| Compound | System | Theory | Remark | 0 K bond dissociation energy [eV] |
|---|---|---|---|---|
| removal of NH from gaseous HNCO to leave CO | parent molecule: isocyanic acid | PBE0-D3(BJ)//ωB97X-D3(BJ) | not checked against measurements | 4.05 |
| reaction SbH2(SiH3)(g) → SbH(SiH3)(g) + H(g) | - | PBE0-D3(BJ)//ωB97X-D3(BJ) | not checked against measurements | 2.69 |
| reaction InF3(C2H4)(g) → InF2(C2H4)(g) + F(g) | - | CCSD(T)//ωB97X-D3(BJ) | not checked against measurements | 4.76 |
| reaction SnCl2(CO)(g) → SnCl(CO)(g) + Cl(g) | - | PBE0-D3(BJ)//ωB97X-D3(BJ) | not checked against measurements | 3.76 |
| gas-phase dissociation SiI(OMe)3 → SiI(OMe)2 + OCH3 | - | ωB97M-V//ωB97X-D3(BJ) | not checked against measurements | 5.12 |
| gas-phase dissociation SiMe3(vinyl) → SiMe3 + C2H3 | - | PBE0-D3(BJ)//ωB97X-D3(BJ) | not checked against measurements | 4.12 |
| the gas-phase dissociation InCl3(NCMe) → InCl3 + MeCN | NCMe: acetonitrile | ωB97M-V//ωB97X-D3(BJ) | not checked against measurements | 0.94 |
| removal of SiH3 from gaseous Si5H12 to leave Si(SiH3)3 | - | ωB97M-V//ωB97X-D3(BJ) | not checked against measurements | 3.16 |
| reaction SiHFClBr(g) → SiFClBr(g) + H(g) | - | CCSD(T)//ωB97X-D3(BJ) | not checked against measurements | 3.99 |
| the gas-phase dissociation Ni(C2H4)(CO) → Ni(C2H4) + CO | - | B2GP-PLYP-D3(BJ)//ωB97X-D3(BJ) | not checked against measurements | 2.63 |
| gas-phase dissociation 4-NCC6H4NH2 → C6H6N (SMILES Nc1cc[c]cc1) + CN | parent molecule: 4-aminobenzonitrile | CCSD(T)//ωB97X-D3(BJ) | not checked against measurements | 5.86 |
| removal of C2H4 from gaseous SnH2(C2H4) to leave SnH2 | - | B2GP-PLYP-D3(BJ)//ωB97X-D3(BJ) | not checked against measurements | 0.57 |